Crystal  Space group  Theory  Remark  Elastic constant C<sub>44</sub> [GPa]
BeGeAs<sub>2</sub>  R3m  DFT (LDA)  doubtful  48.57